- Hf on Ta's site in amorphous Ru37Ta37N26, mean over sites: RPBE on r2SCAN geometries (remark: not checked against measurements; a learned potential made the glass; only 2 sites gave a value; sites were chosen for an easy hop of the host's atom) binding energy with an adjacent tantalum vacancy, positive when binding is favorable -0.08 eV, barrier to jump into a neighbouring Ta vacancy 1.08 eV, vacancy-mechanism activation energy referenced to Ta self-diffusion, ΔE<sub>m</sub> − E<sub>b</sub> with E<sub>b</sub> positive for attraction -0.34 eV
- the aqueous cleavage of the Si-Si bond of SiH-Si at a corner of a ten-atom cage cut from silicon and capped with H, as on a (111) face (a cluster model of silicon) by F⁻ with NH4⁺, 3 further explicit waters, etchant at 1 mol/L, its parts already together, direct path with no adduct: PBE0-D3(BJ)/SMD//B3LYP-D4 (remark: this method missed its lab check; rough, as its top isn't a saddle; B3LYP-D4 and ωB97M-V disagree, so the saddle may be misplaced) free energy of activation ΔG<sub>act</sub> (25 °C, max. rise from reactants or any prior minimum) 122.0 kJ/mol, log10 of the per-bond transition state theory rate in s⁻¹ at 25 °C with 1 M preformed etchant complex -8.6
- amorphous HfO<sub>2</sub>/monolayer WSe<sub>2</sub> stack, Se atom (bonded to 3 W at 2.51 to 2.52 Å; 3.1 Å from the defect's centre; 1.6 Å into the monolayer WSe2 from the interface) at an O dangling bond (backed by two Hf) with F in place of the O (charge 0; 1.4 Å into the amorphous HfO2 from the interface) in a stack: r2SCAN ΔSCF on HSE06+D3(BJ) geometries (remark: atoms' shifts narrowly missed their lab check; one small model of the interface) chemical shift of the Se 3d line relative to its mean in defect-free monolayer WSe<sub>2</sub> -0.06 eV
- OH-capped Si(111) with 0.9 OH per nm² swapped for F (one OH on every top Si before exchange), 1.15 nm² slab cell: r2SCAN+rVV10 (remark: from a provisional projection) mean ICOHP per F-Si bond, added F with 1 Si neighbors -7.79 eV, mean fluorine–silicon bond order (ICOBI) for added fluorine bound to 1 Si 0.63
- low quartz (silicon dioxide), substitutional Hf impurity at the Si site adjacent to a substitutional N impurity at the O site, charge +2, spin 1/2, about C1 symmetry, nucleus: N with 1 O at 1.32 Å, 1 Si at 1.80 Å and 1 Hf at 2.15 Å, part of the defect and with the most spin: DD-PBE0 on HSE06 geometries isotropic ¹⁴N hfcc 37.3 MHz, ¹⁴N dipolar HFCC A<sub>dip</sub> (A∥ = A<sub>iso</sub> + 2A_dip) 33.4 MHz, ¹⁴N quadrupole coupling constant e²qQ/h -5.64 MHz, spin-up minus spin-down electron count in the atom's Voronoi cell 0.645 electrons
- the reaction TaCl* → Ta* + Cl* on Al-terminated Al3Ta(110) precovered with 17.2 Al per nm², 1.4 nm² cell: r2SCAN+rVV10//rev-vdW-DF2 (remark: the same calculation in rev-vdW-DF2 missed its lab check on clean surfaces' barriers; the surface itself rearranges; a lower path, on which other bonds change too, may exist; the top lies below the separated reactants or products) barrier height from the adsorbed reactant to the transition state 1.46 eV
- amorphous In-Ga-Zn oxide (In:Ga:Zn = 3:1:2), In atom (bonded to 6 O; 3.72 Å from the defect) at an O vacancy with one H 2.3 Å away (charge -1; as H on metal; the missing O was bonded to 3 In and 1 Ga; the metals nearest to the vacant site are Ga at 1.8 Å, In at 2.1 Å, In at 2.3 Å, In at 2.7 Å and Zn at 3.0 Å): r2SCAN meta-GGA (remark: not checked against measurements; a learned potential made the glass; the structure isn't a minimum in HSE06; it may ionize in a larger cell; metals trap two of the electrons, and in HSE06 such forms are almost never as stable as charge +1; without the cell's charged background, about 0.2 eV higher per unit of positive charge; with the core hole its sign may differ) initial-state chemical shift of the In 1s binding energy from its mean in the defect-free film -0.06 eV, initial-state indium 1s core-electron binding energy minus that of the same atom without the defect -0.07 eV
- isolated slab with 6 metal-atom layers built from bulk P21/c Hf<sub>0.5</sub>Zr<sub>0.5</sub>O<sub>2</sub> in the (001) orientation, Hf and Zr in alternate planes, 2×1 cell, bare, doped with 1 N for O and 1 F for O per 53 Å² cell, dopants in the middle layers: LDA on r2SCAN+rVV10 geometries (remark: not checked against measurements) E<sub>sol</sub>(N), HF and NH<sub>3</sub> consumed, H<sub>2</sub>O released 1.729 eV per N
- a-In–Ga–Zn–O with cation ratio In:Ga:Zn = 5:1:3, 24 Zn atoms, melt-quench model no. 6, without defects: r2SCAN meta-GGA (remark: not checked against measurements; a learned potential made the glass) average initial-state Zn 1s binding energy shift of the 16 atoms coordinated by 4 O, relative to the average over all Zn atoms 0.04 eV, average initial-state Zn 1s binding energy shift of the 8 atoms coordinated by 5 O, relative to the average over all Zn atoms -0.07 eV
- amorphous HfO2 with 6.7 OH per nm², gain peak (mostly the O-H stretch of hydrogen-bonded OH bonded to two Hf; the lower in wavenumber of 2 such) in the infrared difference spectrum (after less before, reacting groups only, field normal to the surface, 20 cm-1 line width) of the step O-HfCl3* + H2O → O-HfCl2(OH)* + HCl (earlier: HfCl4 binds at O-H and loses Cl as HCl), 1.2 nm² cell: r2SCAN+rVV10 (remark: such values missed their lab check in r2SCAN+rVV10; one small patch, and a learned potential made the glass; the product may have lower forms) harmonic frequency ω 2587 cm-1
- bare tetragonal W2N(001), of the β-Mo2N type, ordered monolayer of the phosphonic acid C18H39O3P (R-PO(OH)2 → RPO3H* + ½ H2, R = octadecyl), 3.64 molecules per nm², 2 per cell: rev-vdW-DF2 (remark: not checked against measurements; the uncoated surface has a lower, rebuilt form) energy of reaction per attached molecule starting from the unfunctionalised substrate and the gas (negative if downhill) -4.90 eV, SAM formation energy per area vs the unfunctionalized surface and gas-phase precursor (favorable when negative) -17.9 eV/nm²
- CHCHNH* dissociation to CHCHN* and H* on NiSi(010) with mixed Ni/Si termination (indexed with b < a < c): harmonic transition-state theory on optB88-vdW//rev-vdW-DF2 (remark: the same calculation in rev-vdW-DF2 missed its lab check on barriers) log10(k<sub>f</sub>/s⁻¹) at 200 °C 2.2, log10(k<sub>f</sub>/s⁻¹) at 300 °C 4.1, log10(k<sub>f</sub>/s⁻¹) at 400 °C 5.4, base-10 logarithm of the per-site reverse rate constant in s⁻¹ at 300 °C and unit coverages 5.1
- the reaction Al(N(CH3)2)2(Cp)* → Al(N(CH3)2)(Cp)* + N(CH3)2* on Al/Ru-terminated RuAl(110): rev-vdW-DF2 (remark: this method missed its lab check; an adsorbate's ring lies on the surface, and has nearly left its metal) barrier height from the adsorbed reactant to the transition state 1.23 eV
- H<sub>3</sub>O⁺-assisted cleavage of the Ge–Si bond by HF in water for the GeH<sub>3</sub>-SiH<sub>3</sub> cluster model of SiGe, 3 further explicit waters, etchant at 1 mol/L, its parts already together, an alternative to the lowest path found, dissociative path: PBE0-D3(BJ)/SMD//B3LYP-D4 (remark: this method missed its lab check; rough, as a constrained structure stands in for a saddle; ωB97M-V's barriers for Ge and SiGe are far above those from measured etch rates) free energy of activation ΔG<sub>act</sub> (25 °C, max. rise from reactants or any prior minimum) 190.2 kJ/mol
- Si<sub>3</sub>H<sub>8</sub>* scission to SiH<sub>3</sub>SiH<sub>2</sub>SiH<sub>2</sub>* + H* over Ni-terminated δ-phase Ni<sub>2</sub>Si (100) (lattice axes b < a < c) carrying 5.7 preadsorbed CO per nm², slab cell with a surface area of 1.05 nm²: rev-vdW-DF2 (remark: this method missed its lab check on clean surfaces' barriers; the layer rearranges into a higher form than its reference, and a lower one may exist; it may split as it lands) barrier height from the adsorbed reactant to the transition state 0.05 eV
- amorphous oxide of In and Ga in the atomic ratio 1:5, O atom (bonded to 1 In and 2 Ga at 1.83 to 2.18 Å) (the lower in coupling of 2 such), melt-quench model no. 6, without defects: r2SCAN with semicore states (remark: such values missed their lab check; a learned potential made the glass) oxygen-17 quadrupolar coupling C_Q 5.16 MHz
- the gas-phase ligand exchange Ru(Me-amd)2(CO)2 + AlCl3 → Ru(Me-amd)Cl(CO)2 + Al(Me-amd)Cl2, Me-amd: N,N'-dimethylacetamidinate: transition-state theory with Eckart tunneling on ωB97M-V//ωB97X-D3(BJ) (remark: not checked against measurements; in ωB97M-V at 300 °C it's limited by collisions, so only an upper bound; overstated, as the saddle lies below the reactants; the pair may be trapped as a complex) log₁₀ reaction probability per collision (100 °C, high-pressure limit) 0.0, log₁₀ reaction probability per collision (200 °C, high-pressure limit) 0.0, log₁₀ reaction probability per collision (300 °C, high-pressure limit) 0.0, log₁₀ reaction probability per collision (400 °C, high-pressure limit) 0.0
- hexagonal dipalladium silicide [P-62m, hexagonal], freestanding nanowire (growth direction [0001], diameter 1.24 nm), wire stoichiometry Pd<sub>20</sub>Si<sub>10</sub>, 30 atoms in the 1D unit cell: r2SCAN meta-GGA (remark: this method missed its lab check on elements' work functions) work function Φ 4.58 eV
- otherwise unpassivated InSb(110) surface, reaction AsH3(g) + Cl* → AsH2* + HCl(g) (exchange with a surface group; the molecule's H atom bonds to the surface group's Cl atom, and the rest of the molecule stays on the surface) at a surface In atom, neighbouring Sb atom carrying H, lateral cell area 1.80 nm²: HSE06-D3(BJ)//r2SCAN+rVV10 (remark: not checked against measurements; a higher saddle may lie on the way; the barrier may be largely the molecule's release from another site) activation energy from the adsorbed state 2.02 eV, apparent barrier referenced to separated reactants 1.16 eV, reverse barrier height with respect to the products in their adsorbed state 1.02 eV
- reaction of HCl with YF<sub>2</sub>(H<sub>2</sub>O)–OY(OH)<sub>2</sub>(H<sub>2</sub>O) (model compound for Y<sub>2</sub>O<sub>3</sub>) that cleaves the Y–O linkage in aqueous solution, 3 additional explicit water molecules, 1 M preassociated etchant, incoming ligand binds to the metal first: LC-ωPBE-D3(BJ)/SMD//B3LYP-D4 (remark: this method missed its lab check; includes the metal's uptake of water; the metal may hold too few waters; forms with a further bridge, which can be much lower, were left out) G(intermediate) − G(separated reactants) at 25 °C (bond intact, new non-aqua ligand on the metal) -144.3 kJ/mol, Gibbs free energy of the product complex relative to the separated reactants at 25 °C -106.7 kJ/mol
- H transport along the coincidence interface of Cu(111) with TaN(0001) of WC type, Ta-terminated, periodic interface cell with 4:3 surface cells, 30° between the lattices, TaN strain -0.6% × -0.6%: RPBE (remark: the same calculation in r2SCAN missed its lab check; an idealized interface) migration activation energy E<sub>m</sub> of the H interstitial along [-101] 0.43 eV, migration activation energy E<sub>m</sub> of the H interstitial along [1-21] 0.43 eV
- 3C-SiC [F-43m], Be on Si's site, 3C polytype, charge -1, spin 1/2, about C3v symmetry, nucleus: Si with 4 C at 1.88 to 1.89 Å, 3.47 Å from the atom with the most spin, mean of 3 alike: r2SCAN on HSE06 geometries (remark: the isotropic part lacks core polarization) ²⁹Si Fermi contact term 3.61 MHz, ²⁹Si anisotropic HFCC A<sub>aniso</sub> (A∥ = A<sub>iso</sub> + 2A_aniso) -0.35 MHz
- cubic tantalum metal [Im-3m, cubic], interstitial Rh (Rh<sub>i</sub>) diffusion: RPBE on r2SCAN geometries (remark: not checked against measurements; activation energies built on it missed their lab check) migration energy along [010] 0.06 eV, migration barrier in all three dimensions 0.06 eV
- O-transfer step from adsorbed CHCHO to the Ir(100) surface, CHCHO* → C<sub>2</sub>H<sub>2</sub>* + O*: optB88-vdW//rev-vdW-DF2 (remark: the same calculation in rev-vdW-DF2 missed its lab check) barrier height from the adsorbed reactant to the transition state 0.92 eV